{"compound": "Sr2CoN2O8", "space_group": "C2/m", "system": "at 2 GPa", "method": "r²SCAN", "remark": "doubtful: the cells may be in different spin or electronic states, so their differences needn't come from the stated change", "maximum distance from O to its first-shell neighbors [Å]": 1.440, "dilatation ΔV/V [%]": -3.785}
{"compound": "HgN2", "space_group": "C2/m", "method": "GGA-PBEsol", "minimum first-shell distance around Hg [Å]": 3.352, "maximum distance from Hg to its first-shell neighbors [Å]": 3.862}
{"compound": "NbZr2Hf2S10", "space_group": "P3m1", "system": "pressure: 0.5 GPa", "method": "r²SCAN+D3(BJ)", "dilatation ΔV/V [%]": -1.437}
{"compound": "Zr2HfLuN4", "space_group": "P2/m", "method": "HSE", "lowest Γ-point phonon frequency excluding acoustic modes (imaginary reported as negative) [cm^-1]": 123.0}
{"compound": "TaHf5", "space_group": "P-62m", "method": "LAK", "remark": "doubtful: it includes the strain energy of another functional's geometry", "formation energy from the elements [eV atom⁻¹]": 0.10}
{"compound": "PdRbCsSi2", "space_group": "P3m1", "method": "PET-OMat-S (machine-learned potential)", "formation energy from the elements [eV atom⁻¹]": -0.04}
{"compound": "Co4Si", "space_group": "I4/m", "system": "ferromagnetic (001) sheets with alternating magnetization", "method": "GGA-PBEsol", "net magnetization [μ_B/atom]": 0.00}
{"compound": "Al3CrZn2O8", "space_group": "R-3m", "method": "GGA-PBEsol", "maximum site-projected spin moment [μB]": 2.799}
{"compound": "CH3Br", "space_group": "P21/c", "system": "cell parameters taken from CH3Cl", "method": "rVV10", "remark": "doubtful", "average electron effective mass [m_0]": 2.43}
{"compound": "SmCo2P2", "space_group": "I4/mmm", "method": "GGA-PBEsol", "N(E) within ~0.2 eV of E_F [states/eV per atom]": 2.070, "near-E_F spin polarization [%]": 79.11, "maximum site-projected spin moment [μB]": 5.304}
{"compound": "Pb4SSe2Te", "space_group": "Imma", "system": "Imma chemical order, 62% hetero-pairs", "method": "GGA-PBEsol", "formation energy from the elements [eV atom⁻¹]": -0.46}
{"compound": "TiZrSe4", "space_group": "P2/m", "method": "rVV10", "N(E) within ~0.2 eV of E_F [states/eV per atom]": 0.211}
{"compound": "Bi3Se4", "space_group": "R-3m", "system": "at 2 GPa", "method": "HSE06+D3(BJ)", "N(E) within ~0.2 eV of E_F [states/eV per atom]": 0.314}
{"compound": "Mg3P2", "space_group": "C2/m", "system": "-0.8% biaxial strain in the (001) plane", "method": "DD-PBE0", "theoretical E_gap [eV]": 1.96, "measured": "unstrained Mg3P2 (Ia-3): band gap 1.6 eV (approximate value)"}
{"compound": "MoSiC2", "space_group": "P-4m2", "system": "at 7.5 GPa", "method": "r²SCAN", "dilatation ΔV/V [%]": -3.240}
{"compound": "MoW3O12", "space_group": "I4mm", "system": "pressure: 12 GPa", "method": "MS2", "theoretical lowest direct band-gap energy E_dir [eV]": 0.554}